Calculated properties

When Cr on Ge's site in rutile GeO2 (P42/mnm) (charge -1, spin 3/2, about D2h symmetry, nucleus: Cr with 6 O at 1.94 to 1.97 Å, part of the defect and with the most spin) is calculated with r2SCAN on HSE06 geometries (remark: transition-metal guests' couplings missed their lab check; the orbital term is left out, and may be large; in a test radical the isotropic part was over 25% off the all-electron value), the isotropic ⁵³Cr hyperfine coupling a is 27.7 MHz and the axial ⁵³Cr hyperfine coupling b (A∥ = a + 2b) is 0.85 MHz.

We ran HSE06 on r2SCAN+rVV10 geometries on Hf$_{0.5}$Zr$_{0.5}$O$_{2}$ in the polar orthorhombic Pca2_1 structure with La replacing 6.25% of the cations and O vacancies on 1.56% (compensating) and 3.12% (uncompensated) of the O sites (fully relaxed, single Hf$_{15}$Zr$_{15}$La$_{2}$O$_{61}$ SQS) (remark: not checked against measurements) and found that its calculated band gap (counting any defect levels) is 1.11 eV.

We ran RPBE on boron interfacial diffusion at the coincidence-lattice interface of Ru(0001) against N-terminated TiN(111) (16:13 lattice match, 13.9° rotation, strains of 0.3% and 0.3% in TiN) (remark: the same calculation in r2SCAN missed its lab check; an idealized interface) and found that its energy of the substitutional B above the most stable state of B there is 0.28 eV and its energy of the interstitial B above the most stable state of B there is 0.00 eV.

When a freestanding (100) thin film (t = 1.28 nm) of orthorhombic NiSi (Pnma) (20 atomic planes, both surfaces ending in Si 0.87 Å above the adjacent Ni plane as cut, ordered F overlayer adsorbed on the upper surface at a coverage of 5.4 atoms nm⁻²) is calculated with PBEsol on rescaled r2SCAN geometries, the density of states at the Fermi level (per atom of the conductor) is 0.483 states/(eV atom).

When thermal ALD of CuAl2 on Al/Cu-terminated θ-CuAl2(101) from Cu(acac)2, then Al(CH3)2Cl, then H2 (doses: 10 Pa for 2 s then 100 Pa for 10 s then 100 Pa for 10 s, with 5 s purges, acac: acetylacetonate) is calculated with a mean-field microkinetic model on r2SCAN+rVV10//rev-vdW-DF2 (worse than guessing on published processes) (remark: this model missed its lab check; growth from the precursor alone may be false; the precursor already loosens a ligand as it lands; the model has no sink for the precursor's carbon, so any that stays limits growth; saturation is unsure, as dense layers rebuild the surface; growth, with solid Al2O3 favoured; the co-reactant alone keeps depositing its own metal), the net Al growth per cycle (300 °C) is 2.1 atoms/nm² and the net Cu growth per cycle (300 °C) is 1.4 atoms/nm².

When a Si atom (bonded to N and 3 C; one of 2 alike) of intact adsorbed SiMe3(NHSiMe3) on clean Ge(100)-p(2×2) surface with asymmetric dimers (coverage 0.78 × 10¹⁴ cm⁻²) is calculated with r2SCAN on r2SCAN+rVV10 geometries, the Bader charge of Si (ground state) is 2.84 e, the Bader charge of Si (with the core hole, counting its charge) is 2.01 e, the adsorbate's gain of Bader electrons with the core hole (which overstates the charge transfer) is 0.18 and the range of the initial-state Si 2p3/2 shifts over the like atoms (highest less lowest) is 0.10 eV.

We ran r2SCAN-D4//ωB97X-D3(BJ) on the gas-phase dissociative ionization e⁻ + CoCp(CO)(SMe2) → CoCp(CO)⁺ + Me2S + 2 e⁻ (remark: not checked against measurements; the double hybrid and the other functionals disagree; a ground state's spin is unsure) and found that its thermochemical threshold energy at 0 K is 8.70 eV.

We ran RPBE//rev-vdW-DF2 on the dissociation of adsorbed CH$_{3}$OH into adsorbed CH$_{2}$OH and H on CH$_{2}$CHCH$_{2}$-precovered Mo(321) (2.7 CH$_{2}$CHCH$_{2}$ per nm²) (1.11 nm² of surface per periodic cell) (remark: the layer rearranges into a higher form than its reference, and a lower one may exist; any barrier to entering the layer is left out) and found that its energy of the transition state relative to the gas-phase reactant is 1.13 eV.

We ran HISS on interstitial O near the interfaces of the ZrO$_{2}$/SiO$_{2}$/Si(001) structure (2.4 Å into the amorphous SiO2 from interface 3, the second interface of SiO2 with ZrO2, bonded to 2 Si at charge 0, bonded to 2 Si at charge -2) (remark: one site in one model; shallow levels aren't counted) and found that its stable charge across the gap of Si is -2 e.

When the reaction W(C6H6)2* + O* → W(C6H6)* + cyclo[CH(O)CHCHCHCHCH]* on W(110) is calculated with harmonic transition-state theory on optB88-vdW//rev-vdW-DF2 (remark: the same calculation in rev-vdW-DF2 missed its lab check on barriers; an adsorbate's ring lies on the surface, and has nearly left its metal; only an estimate, as no saddle converged), the log10 of the backward rate constant in s⁻¹ (300 °C, per site at unit coverages) is -18.1.

When Ir(CH$_{2}$CHCH)(ads) → Ir(ads) + CH$_{2}$CHCH(ads) on IrAl(110), mixed Al/Ir termination, Al(CH$_{3}$) precoverage 5.9 nm⁻² (1.02 nm² of surface per periodic cell) is calculated with rev-vdW-DF2 (remark: this method missed its lab check on clean surfaces' barriers; the clean surface was searched harder than the layer; the saddle is mainly another motion than the bond's breaking), the energy of the transition state less that on the clean surface, both relative to the gas is 0.11 eV.

We ran LAK on r2SCAN geometries on an O atom (of a hydroxyl; neighbours In at 2.09 Å (which has 6 O), Ga at 2.15 Å (5 O), In at 2.29 Å (6 O); H at 0.978 Å; 0.98 Å from the defect) at interstitial H (charge +1; as a hydroxyl; nearest metals Ga at 2.5 Å, In at 2.6 Å, Ga at 2.7 Å, In at 2.9 Å and Ga at 2.9 Å) in amorphous phase of In-Ga-Zn-O with 2:3:1 cation stoichiometry (remark: such values missed their lab check; a learned potential made the glass) and found that its quadrupole coupling C_Q of ¹⁷O is -6.36 MHz and its field-gradient asymmetry η is 0.25.